First-principles data

| compound | space group | method | result |
|---|---|---|---|
| Li5CrBr2Cl6 | Cmmm | r2SCAN+U | effective density of valence states at 300 K 9.2e+19 per cm³; distance to the next valence band of its spin 0.16 eV; distance to the valence top of the other spin 0.17 eV |
| Mg3FeCl8 | C2/m | r2SCAN+U+rVV10 | effective density of valence states at 300 K 1.3e+21 per cm³; distance to the next valence band of its spin 0.43 eV |
| orthorhombic EuMgH4 | Cmc21, No. 36 | r2SCAN meta-GGA | effective density of valence states at 300 K 2e+20 per cm³; distance to the next valence band of its spin 0.09 eV; distance to the valence top of the other spin 2.38 eV |
| monoclinic ZnMn3O(PO4)3 | P21/m, No. 11 | r2SCAN+U | effective density of valence states at 300 K 1.6e+20 per cm³; distance to the next valence band of its spin 0.00 eV; distance to the valence top of the other spin 0.51 eV |
| orthorhombic FrNiCoF6 | Imma, No. 74 | r2SCAN+U | effective density of valence states at 300 K 6.2e+19 per cm³; distance to the next valence band of its spin 0.55 eV; distance to the valence top of the other spin 0.13 eV |
| monoclinic InCr5Se8 | Cm, No. 8 | r2SCAN meta-GGA | effective density of valence states at 300 K 7e+19 per cm³; distance to the next valence band of its spin 0.08 eV; distance to the valence top of the other spin 0.28 eV |
| Sr3US7 | Imm2 | r2SCAN+rVV10 | effective density of valence states at 300 K 1.9e+20 per cm³; distance to the next valence band of its spin 0.12 eV; distance to the valence top of the other spin 1.09 eV |
| Cs4NpBr7 | C2/m | r2SCAN+rVV10 | effective density of valence states at 300 K 2.8e+20 per cm³; distance to the next valence band of its spin 0.01 eV; distance to the valence top of the other spin 1.38 eV |
| orthorhombic Cs2FeO4 | Pnma, No. 62 | r2SCAN+U | effective density of valence states at 300 K 8.5e+20 per cm³; distance to the next valence band of its spin 0.00 eV; distance to the valence top of the other spin 0.56 eV |
| trigonal AcAlPuO6 | P312, No. 149 | r2SCAN meta-GGA | effective density of valence states at 300 K 3.4e+20 per cm³; distance to the next valence band of its spin 0.56 eV; distance to the valence top of the other spin 0.95 eV |
| monoclinic AgMnV2O7 | C2, No. 5 | r2SCAN+U | effective density of valence states at 300 K 1e+20 per cm³; distance to the next valence band of its spin 0.58 eV; distance to the valence top of the other spin 0.07 eV |
| monoclinic CuMgMn3O8 | C2/m, No. 12 | r2SCAN+U | effective density of valence states at 300 K 5.2e+19 per cm³; distance to the next valence band of its spin 0.49 eV; distance to the valence top of the other spin 0.16 eV |